Calculated properties

* SrCu2AsSb in P4/nmm, #129, point defect Bi_Sb, 1/8 substitution: DFT-HSE06 density of states within about 0.4 eV of the Fermi level 0.290 states/eV per atom
* TaPd in P4/nmm, #129, point defect W_Ta, 1/16 substitution: DFT-r2SCAN density of states within about 0.4 eV of the Fermi level 0.617 states/eV per atom
* ZrTi6Sn3Si in R3m: DFT-PBEsol density of states within about 0.4 eV of the Fermi level 0.949 states/eV per atom, energy of mixing from ZrTi6Sn4 and ZrTi6Si4 in the R-3m structure -11.55 meV/atom
* Ti3Nb2Ru6Al in Pmm2, #25: DFT (LDA) (remark: doubtful: the average over energy may be far from the value at the Fermi level itself, and can even change the other way) density of states within about 0.4 eV of the Fermi level 0.557 states/eV per atom
* La2Ni4Sb2CN in C2/m, #12: DFT (LDA) density of states within about 0.4 eV of the Fermi level 0.734 states/eV per atom
* TaNb2W5 in I4/mmm, #139: DFT-PBEsol density of states within about 0.4 eV of the Fermi level 0.507 states/eV per atom
* Ga3B2P3Sb2 in R3m, #160, point defect Al_Ga (next to 3 P), with 16.7% aluminum: DFT-PBEsol density of states within about 0.4 eV of the Fermi level 0.147 states/eV per atom
* Y2Sc6O in Fm-3m, #225: MS-PBEl density of states within about 0.4 eV of the Fermi level 1.464 states/eV per atom
* MnAu2 in Pnma: DFT-PBEsol density of states within about 0.4 eV of the Fermi level 0.542 states/eV per atom, largest spin moment on one atom 3.942 μB; vs measured: MnAu2 (tetragonal, I4/mmm): ordered moment 3.04 μB (for Mn, 290 K)
* Pt3Cu4 in R3, #146: mBEEF density of states within about 0.4 eV of the Fermi level 0.686 states/eV per atom
* BaCo2Ga3 in Cmcm, neutral Ga vacancy (7-fold site), 24-atom cell: optB86b-vdW density of states within about 0.4 eV of the Fermi level 0.863 states/eV per atom, spin polarisation near the Fermi level -2.36 %, net spin moment of the cell 0.409 μB, largest spin moment on one atom 0.474 μB
* Fe2RuIr8 in C2/m: DFT-PBEsol (remark: not the ground state) density of states within about 0.4 eV of the Fermi level 0.980 states/eV per atom, spin polarisation near the Fermi level -3.25 %, largest spin moment on one atom 2.326 μB, energy of mixing from Fe3Ir8 and Ru3Ir8 in the C2/m structure -0.609 meV/atom
* LaAu10Ag2 in P-1, Pb substituting for Ag, 1 in 4: DFT-r2SCAN density of states within about 0.4 eV of the Fermi level 0.325 states/eV per atom
* Au3Ag3Ga in P63/m, #176, point defect Ge_Ga, 1/4 substitution: DFT (LDA) density of states within about 0.4 eV of the Fermi level 0.290 states/eV per atom
* Sc2Cu2In in P4/mbm, #127, point defect Pt_Cu, 1/12 substitution: DFT-r2SCAN density of states within about 0.4 eV of the Fermi level 0.616 states/eV per atom
* orthorhombic Co2Si, point defect Al_Co (site 2 of 2), 1/16 substitution: DFT-PBEsol density of states within about 0.4 eV of the Fermi level 0.868 states/eV per atom, spin polarisation near the Fermi level -9.15 %, net spin moment of the cell 3.868 μB, largest spin moment on one atom 0.401 μB
* L12 VIr3, point defect Hf_V, 1/8 substitution: HISS density of states within about 0.4 eV of the Fermi level 0.282 states/eV per atom
* V5Sb4 in I4/m, #87, point defect Nb_V (12-fold site), 1/15 substitution: DFT-r2SCAN density of states within about 0.4 eV of the Fermi level 0.692 states/eV per atom
* Sr2AuZn5 in P21/m, #11: DFT-HSE06 density of states within about 0.4 eV of the Fermi level 0.433 states/eV per atom
* La2Y3Bi4Sb in Imm2: SCAN density of states within about 0.4 eV of the Fermi level 0.158 states/eV per atom
* Sr6TaO8 in Fm-3m, Pb substituting for Sr, 1 in 12: DFT-r2SCAN density of states within about 0.4 eV of the Fermi level 0.054 states/eV per atom
* PtCo2Ru2Al5 in C2/m, #12: DFT-r2SCAN density of states within about 0.4 eV of the Fermi level 0.822 states/eV per atom
* Ni6In2SnSb in P2, #3: DFT-PBEsol density of states within about 0.4 eV of the Fermi level 0.614 states/eV per atom
* Y3GaO in Cmcm, #63, point defect Al_Ga, 1/6 substitution: DFT-r2SCAN density of states within about 0.4 eV of the Fermi level 0.680 states/eV per atom